First-principles data

1. orthorhombic Au3InSb2 [Cmcm, #63], uniaxial [100] strain of -1%: BLYP calculated band gap 0.0 eV
2. rhombohedral Cd4SnTe5 [R-3m, #166]: HSE (remark: doubtful: it includes the strain energy of another functional's geometry) formation energy from the elements -0.4 eV atom⁻¹